Computed values

At the PBEsol+D3 level, cubic Li12SbAs3 [Pm-3m] shows a formation energy per atom of -0.71 eV/atom.
According to r²SCAN+SOC, tetragonal YPd5Te [P4/mmm] has a formation energy per atom of -0.64 eV/atom.
At the r²SCAN+D3(BJ)-ATM level, tetragonal Cu2InAlS4 [I-4] shows a formation energy per atom of -0.85 eV/atom.
At the DFT (PBEsol) level, tetragonal LaInN [P4/nmm] shows a formation energy per atom of -0.68 eV/atom.
According to SevenNet-0 (machine-learned potential), monoclinic Mg2CdSnTe4 [P2/m] has a formation energy per atom of -0.57 eV/atom.
According to r²SCAN+SOC, tetragonal LaPdGa2Al4 [P4/mmm] has a formation energy per atom of -0.67 eV/atom.
At the WC level, trigonal In5AlN4As2 [P3m1] (remark: doubtful: it includes the strain energy of another functional's geometry) shows a formation energy per atom of -0.06 eV/atom.
According to optPBE-vdW, orthorhombic Sc4SnSiO4 [Cmmm] has a formation energy per atom of -2.52 eV/atom.